First-principles data

- NiCuBe2 [Fm-3m]: r2SCAN atomic volume 9.1 A^3/atom
- Sb in a dilute Cu–Sb alloy at 800 °C and −0.5 GPa: PBEsol barriers and modes in the five-frequency model (remark: positive pressure is hydrostatic tension) log10 of the solute diffusion coefficient in cm²/s -10.13
- Na₃BaLaO₄ [#11]: r2SCAN cohesive energy 4.57 eV/atom
- CuI [#136]: r2SCAN+rVV10 formation energy per atom -0.14 eV/atom; vs lab value: CuI (F-43m): formation enthalpy -67.8 kJ/mol (298.15 K)